Calculated properties

Compound & Space group & Case & Functional & Remark & Result \\
\hline
CdS & P6$_3$mc & I$_1$ stacking fault on (0001), in-plane biaxial strain of −2% (negative = compressive) & r²SCAN & not checked against measurements & fault energy per unit area 4.3 mJ/m² \\
AlP & F$\bar{4}$3m & antiphase boundary with (110) as its boundary plane, after in-plane rigid-body translation from the ideal configuration & r²SCAN & not checked against measurements & fault energy per unit area 1168 mJ/m² \\
BN & F$\bar{4}$3m & extrinsic stacking fault (ESF) on (111) & HSE06 on r²SCAN geometries & not checked against measurements & fault energy per unit area 191 mJ/m² \\
SiC & P6$_3$mc & (0001) double Shockley stacking fault (6,2), 4H crystal, layers counted towards the silicon face in Zhdanov notation, mobile electrons at 2×10²⁰ e⁻/cm³ & HSE06 on r²SCAN geometries & not checked against measurements & fault energy per unit area -65.0 mJ/m² \\
ZrN & Fm$\bar{3}$m & coherent (111) twin boundary with cations at the boundary plane & LDA on r²SCAN geometries & not checked against measurements & fault energy per unit area 135 mJ/m² \\
RuTi & Pm$\bar{3}$m & antiphase boundary with (110) as its boundary plane, fault vector 1/2[1$\bar{1}$1] & RPBE on r²SCAN geometries & the same calculation in r2SCAN missed its lab check & fault energy per unit area 1207 mJ/m² \\
GaP & P6$_3$mc & (10$\bar{1}$0) inversion domain boundary with the Holt structure, after in-plane rigid-body translation from the ideal configuration & HSE06 on r²SCAN geometries & not checked against measurements & fault energy per unit area 555 mJ/m² \\
C & Fd$\bar{3}$m & (111) intrinsic stacking fault, n = 10×10²⁰ cm⁻³ & HSE06 on r²SCAN geometries & not checked against measurements & fault energy per unit area 359 mJ/m² \\
the intrinsic stacking fault on (111) in a random diamond-cubic Ge0.833Sn0.167 alloy & - & without segregation & HSE06 on r²SCAN geometries & the same calculation in r2SCAN missed its lab check; the cell has little or no gap & stacking-fault energy γ$_{SF}$ 61.5 mJ/m² \\
ZnTe & F$\bar{4}$3m & antiphase boundary with (110) as its boundary plane, after in-plane translation away from the ideal configuration, under 2% in-plane biaxial compression & HSE06 on r²SCAN geometries & not checked against measurements & fault energy per unit area 1303 mJ/m² \\
InAs & F-43m & intrinsic stacking fault on (111), under 3% compressive strain along the plane's normal, counting the work against that constant stress & LDA on r²SCAN geometries & not checked against measurements & fault energy per unit area 43.7 mJ/m² \\
TiAl & P4/mmm & coherent twin boundary with (111) as the twin plane, ε$_∥$ = +2% (biaxial, in-plane, tension positive) & LDA on r²SCAN geometries & not checked against measurements & fault energy per unit area 54.4 mJ/m² \\
Ir & Fm-3m & intrinsic stacking fault on (111) & LDA on r²SCAN geometries & - & fault energy per unit area 398 mJ/m² \\
W & Im$\bar{3}$m & coherent twin boundary with (112) as the twin plane, ε$_∥$ = +2% (biaxial, in-plane, tension positive) & RPBE on r²SCAN geometries & not checked against measurements & fault energy per unit area 739 mJ/m² \\
BAs & F-43m & extrinsic stacking fault on (111) & HSE06 on r²SCAN geometries & not checked against measurements & fault energy per unit area 33.4 mJ/m² \\
Os & P6$_3$/mmc & I$_1$ stacking fault on (0001), stretched by 3% perpendicular to the plane, with the work term for that constant stress included & PBEsol on r²SCAN geometries & not checked against measurements & fault energy per unit area 318 mJ/m² \\